crystal	space group	system	lab value	method	remark	result
Ca3As2P	P-62m	-	-	r2SCAN+rVV10	-	density ρ 3.30 g/cm3; formation energy ΔEcp relative to the most competing phases -2 meV/atom; energy of cohesion 4.02 eV atom⁻¹
Ta2O5	Pmmn	temperature: 300, grain: 20	Ta2O5 (phase not stated): thermal conductivity = 0.12 W/(m K) (cross-plane, 0.5-2.0 um sputtered film on silicon)	DFT-PBEsol	-	largest principal value of the PBEsol BTE lattice thermal conductivity tensor at 300 K 16.29 W m-1 K-1; PBEsol-BTE mean phonon thermal conductivity at 300 K neglecting phonon-isotope scattering 9.67 W m-1 K-1; 4ph share of the total scattering rate of heat-carrying phonons in a PBEsol phonon BTE calculation at 300 K 12.6 %; thermal-conductivity-weighted median phonon mean free path Λ50 at 300 K (Boltzmann transport, PBEsol) 11.9 nm; phonon thermal conductivity in the a direction at 300 K from the BTE with PBEsol force constants 8.44 W m-1 K-1; b-axis lattice thermal conductivity κ_lat at 300 K (PBEsol, phonon BTE) 4.25 W m-1 K-1
MgGeAs2	I-42d	-	-	r2SCAN, from the elastic constants	-	longitudinal sound velocity vl (polycrystalline average) 4.87 km s⁻¹; vt (polycrystal) 2.66 km s⁻¹; Debye temperature θD calculated from elastic constants 300 K
CuBaP	P63/mmc	-	-	DFT-r2SCAN	-	degree of current spin polarization (negative when minority-spin dominated) 0.00 %; smallest principal value of the plasma frequency tensor 1.00 eV; maximum directional plasma frequency ωp,max 1.60 eV; resistivity–MFP product 103.5 10⁻¹⁶ Ω m²; ρλ along the best axis 86.3 10⁻¹⁶ Ω m²; ρλ along the worst axis 171.9 10⁻¹⁶ Ω m²
CoAsS	P213	-	CoAsS (cobaltite, Pca21): band gap = 0.6 eV (298 K)	r2SCAN+rVV10	-	calculated band-gap energy 1.1 eV
ZnMg2S3	Cc	-	-	DFT-r2SCAN	-	volume 22 Å³ per atom
Ca2ScTaO6	P21/c	(10-1) surface	-	DFT-r2SCAN	-	ionization energy 6.2 eV
CuAu-ordered AlGaAs2	P-4m2	-	-	HSE06 with spin-orbit coupling where it matters, at 300 K	-	density of states effective mass of holes calculated with the HSE06 hybrid functional 0.60 m₀
Zr4InGe7	I-4m2	-	-	DFT-r2SCAN	-	volume 19 Å³ per atom
SnMg2SiP4	I-4	-	-	DFT-r2SCAN	-	elastic shear modulus 33 GPa; E-modulus 87 GPa
In5AgSe4S4	P-42m	-	-	r2SCAN+rVV10	-	magnetic moment 0.0 μB per atom
Zn4Se3S	P-43m	temperature: 300	-	Boltzmann equation in the hybrid HSE06	-	orientation-averaged phonon thermal conductivity at 300 K calculated with the HSE06 hybrid functional 15.9 W m-1 K-1; phonon thermal conductivity κph in the direction where it is lowest, from the Boltzmann equation with HSE06 at 300 K 15.90 W m-1 K-1; ratio of κL along the most conductive direction to that along the least conductive at 300 K (Boltzmann transport, HSE06) 1.00; average phonon linewidth-to-frequency ratio at 300 K from the Boltzmann transport equation with HSE06 1.30 %; wave-like tunneling fraction of κL at 300 K from the Boltzmann transport equation with HSE06 2.00 %
BiSbSeBr	R-3m	-	-	HSE06+D3	k-mesh untested	κL along a at 300 K (HSE06, BTE) 3.31 W m-1 K-1; bb component of the lattice thermal conductivity tensor at 300 K (BTE with HSE06 force constants) 3.31 W m-1 K-1; BTE-predicted c-direction phonon thermal conductivity κph at 300 K in HSE06 0.56 W m-1 K-1; BTE-calculated κ_latt in the direction of easiest heat flow at 300 K (DFT-HSE06) 3.31 W m-1 K-1; Tr(κL)/3 of the isotope-pure crystal at 300 K from the phonon Boltzmann equation with HSE06 2.42 W m-1 K-1
NbMnCl6	P-31c	-	-	PBEsol+U, on the structure from r2SCAN+U, of the electrons alone, at long wavelengths	-	refractive index anisotropy (Δn) 0.197; refractive index (RI) 1.874
TlHo3N(110) surface	Pm-3m	-	-	DFT-r2SCAN	-	γ_surf 1.4 J/m²
Zr2CS	R-3m	spin-orbit: if heavy	-	linear response in r2SCAN	-	λ 0.37